First-principles data

When the (110) surface of ZnCN2 in I-42d (9.3 Å film) is calculated with r2SCAN+D3(BJ), the surface energy γ is 0.51 J/m².
We ran r2SCAN+D3(BJ) on the (100) surface of MgCdSSe in Pmn21 (10.4 Å film) and found that its surface energy γ is 0.58 J/m².
We ran PET-OMAD-S (machine-learned potential) on the (110) surface of CaRhZn in Pnma (11.1 Å film) and found that its surface energy γ is 1.26 J/m².
When the (10-10) surface of LuRhSn in P-62m (film thickness 13.0 Å) is calculated with r²SCAN, the surface energy γ is 1.49 J/m².
When the (11-20) surface of La2LuO6Sc in P-6m2 (film thickness 5.6 Å) is calculated with r2SCAN+D3(BJ)-ATM, the surface energy γ is 1.25 J/m².
We ran GGA-PBEsol on the (100) surface of Al3V2 in P4/m (film thickness 9.0 Å) and found that its surface energy γ is 2.22 J/m².
We ran r²SCAN on the (11-20) surface of Ag6Cu in R-3 (film thickness 3.7 Å) and found that its surface energy γ is 1.12 J/m².
We ran r2SCAN+SOC on the (110) surface of ThIrBi in F-43m (12.0 Å film) and found that its surface energy γ is 1.09 J/m².
We ran HSE on the (100) surface of CuLaNiSi2 in P4/nmm (film thickness 4.1 Å) (remark: doubtful: it includes the strain energy of another functional's geometry) and found that its surface energy γ is 1.41 J/m².
When the (110) surface of TiRu2Ge in Fm-3m (6.4 Å film) is calculated with r²SCAN, the surface energy γ is 2.42 J/m².
We ran GGA-PBEsol on the (11-20) surface of Na2Nb2SSe3 in P3m1 (film thickness 5.2 Å) and found that its surface energy γ is 1.04 J/m².
We ran HISS on the (010) surface of NiSn2 in Pnma (film thickness 4.0 Å) (remark: doubtful: it includes the strain energy of another functional's geometry) and found that its surface energy γ is 0.90 J/m².
We ran WC on the (101) surface of Fe2MoPt3 in P4/mmm (film thickness 10.5 Å) (remark: doubtful: it includes the strain energy of another functional's geometry) and found that its surface energy γ is 2.71 J/m².
We ran MS2 on the (110) surface of bismuth niobate (BiNbO4) in Cmc21 (film thickness 11.3 Å) (remark: doubtful: it includes the strain energy of another functional's geometry) and found that its surface energy γ is 0.50 J/m².
We ran HSE on the (010) surface of zinc metatitanate (ZnTiO3) in Cmc21 (film thickness 6.8 Å) and found that its surface energy γ is 0.44 J/m².
We ran r²SCAN on the (001) surface of Ca2In3Pd2 in C2/m (film thickness 13.6 Å) and found that its surface energy γ is 1.08 J/m².
We ran GGA-PBEsol on the (001) surface of NaCl-type potassium bromide (film thickness 9.8 Å) and found that its surface energy γ is 0.12 J/m².
When the (101) surface of Ga4InIr5 in P4/mmm (film thickness 11.8 Å) is calculated with SevenNet-0 (machine-learned potential), the surface energy γ is 1.66 J/m².
We ran HISS on the (100) surface of potassium cyanamide (K2CN2) in C2/m (film thickness 5.4 Å) (remark: doubtful: it includes the strain energy of another functional's geometry) and found that its surface energy γ is 0.25 J/m².
We ran PET-OMAD-S+D3(BJ) (machine-learned potential) on the (110) surface of RbKCl2 in Fm-3m (8.1 Å film) and found that its surface energy γ is 0.38 J/m².
When the (11-20) surface of Cs2LiIrBr6 in P-3m1 (11.2 Å film) is calculated with GGA-PBEsol, the surface energy γ is 0.16 J/m².
When the (110) surface of CNY4 in Imma (film thickness 7.5 Å) is calculated with GGA-PBEsol, the surface energy γ is 1.01 J/m².
When the (110) surface of CrNNb in P4/nmm (film thickness 8.5 Å) is calculated with PET-OMat-S (machine-learned potential), the surface energy γ is 1.59 J/m².
When the (110) surface of IrNi3 in P4/mmm (11.0 Å film) is calculated with DFT-LDA (remark: doubtful: it includes the strain energy of another functional's geometry), the surface energy γ is 2.87 J/m².
When the (100) surface of GeNbTi in P4/nmm (film thickness 10.8 Å) is calculated with GGA-PBEsol, the surface energy γ is 2.38 J/m².
We ran HSE on the (010) surface of Al3CuY2 in Cm (film thickness 4.4 Å) (remark: doubtful: it includes the strain energy of another functional's geometry) and found that its surface energy γ is 1.38 J/m².
When the (111) surface of AsNi2 in Fm-3m (film thickness 9.3 Å) is calculated with MACE-MPA-0 (machine-learned potential), the surface energy γ is 0.91 J/m².
We ran OFR2 on the (10-11) surface of Ca4Pt3 in R-3m (film thickness 12.4 Å) (remark: doubtful: it includes the strain energy of another functional's geometry) and found that its surface energy γ is 0.91 J/m².
When the (010) surface of InMgSc3 in Cmcm (film thickness 10.3 Å) is calculated with GGA-PBEsol, the surface energy γ is 1.51 J/m².
When the (001) surface of B3CV3 in Cmcm (film thickness 7.4 Å) is calculated with HSEsol (remark: doubtful: it includes the strain energy of another functional's geometry), the surface energy γ is 3.94 J/m².
When the (110) surface of Ba2EuO6Re in Fm-3m (film thickness 11.9 Å) is calculated with GGA-PBEsol (remark: not the ground state), the surface energy γ is 0.96 J/m².
We ran HSE on the (11-20) surface of AuC2Hf4P in P-6m2 (film thickness 5.0 Å) (remark: doubtful: it includes the strain energy of another functional's geometry) and found that its surface energy γ is 2.35 J/m².